Computed values

| compound | system | theory | remark | result |
|---|---|---|---|---|
| N on O's site with added H near the interface of amorphous SiO2 on amorphous InGaZnO4 (model 2) | 3.5 Å into the amorphous InGaZnO4 from interface 2 | HISS | one site in one model; includes a wider rearrangement of the stack; the passivant doesn't stay bonded at the defect; not checked against measurements | binding energy (positive if bound) relative to a free H atom (charge +2 before and after) 3.89 eV; binding energy (positive if bound) relative to a free H atom (charge +1 before and after) 5.12 eV |
| C on N's site with added H near the interface of Al2O3 on GaN(0001) | distance from interface 2 6.1 Å, within GaN, (000-1) N-face in contact with Al2O3 | HISS | one site in one model; not checked against measurements | binding energy (positive if bound) relative to a free H atom (charge 0 before and after) 3.45 eV; binding energy (positive if bound) relative to a free H atom (Fermi level at the VBM of GaN) 3.06 eV; binding energy (positive if bound) relative to a free H atom (Fermi level at mid-gap of GaN) 2.53 eV; binding energy (positive if bound) relative to a free H atom (Fermi level at the CBM of GaN) 0.50 eV |
| an O vacancy with added H near the interface of amorphous Al2O3 on β-Ga2O3(-201) | 5.0 Å into the amorphous Al2O3 from interface 1 | HSE06 hybrid DFT | one site in one model; a lower structure may be missing; not checked against measurements | binding energy (positive if bound) relative to a free H atom (Fermi level at the CBM of β-Ga2O3) 2.95 eV |
| O vacancy with added H near the amorphous HfO2/amorphous SiO2 interface | d_int = 2.0 Å (in a-HfO2, from interface #1) | HSE06 hybrid DFT | one site in one model; the defect moves or rebonds away from this site; a lower structure may be missing; the passivant doesn't stay bonded at the defect; a nearby site is lower; a lower state of another sort isn't counted; includes a wider rearrangement of the stack; not checked against measurements | binding energy (positive if bound) relative to a free H atom (Fermi level at the VBM of amorphous HfO2) 4.62 eV |
| an O dangling bond (backed by two Al) with added H near the interface of amorphous Al2O3 on monolayer MoS2 | 1.2 Å into the amorphous Al2O3 from interface 1 | HSE06+D3(BJ) | one site in one model; includes a wider rearrangement of the stack; a lower structure may be missing; not checked against measurements | binding energy (positive if bound) relative to a free H atom (charge 0 before and after) 5.54 eV |
| O vacancy with added H near the amorphous Al2O3/amorphous SiO2 interface | d_int = 1.7 Å (in a-SiO2, from interface #1) | HISS | one site in one model; the passivant doesn't stay bonded at the defect; not checked against measurements | binding energy (positive if bound) relative to a free H atom (Fermi level at the VBM of amorphous Al2O3) 5.42 eV |